Calculated properties

With r²SCAN+rVV10, we obtain for S-covered W(110) at a coverage of 4.7 S atoms/nm², starting from the clean surface (lateral cell area of 0.85 nm²) (remark: from a provisional projection) a mean ICOHP per S–W bond, added S with 3 W neighbours of -3.42 eV and an average covalent bond order ICOBI between S and W for newly added S bonded to 3 W of 0.55.